thallium indium fluoride (TlInF3) [C2/m, #12], (110) facet, 16.7 Å film
functional: HSEsol
theoretical band-gap energy: 3.25 eV

Ac2SrS2H4 [I4/mmm, #139], (100) facet, 6.2 Å film
functional: HSEsol
theoretical band-gap energy: 1.45 eV

yttrium palladium boride (Y2Pd6B) [R-3m, #166], (0001) facet, 9.3 Å film
functional: HSE12s
theoretical band-gap energy: 0.00 eV

intermetallic NbW [Fd-3m, #227], (111) facet, 11.1 Å film
functional: r2SCAN meta-GGA
theoretical band-gap energy: 0.00 eV

intermetallic Zr2NbAu [P4/mmm, #123], (110) facet, 7.3 Å film
functional: HSE06 hybrid DFT
theoretical band-gap energy: 0.00 eV

intermetallic Cu2Ni3Sn2 [Cm, #8], (010) facet, 3.9 Å film
functional: HISS
theoretical band-gap energy: 0.00 eV

iron cobalt nitride (FeCo3N) [R-3m, #166]
functional: N12
theoretical band-gap energy: 0.00 eV

intermetallic MgHf4In5 [P4/mmm, #123], (101) facet, 9.2 Å film
functional: HISS
theoretical band-gap energy: 0.00 eV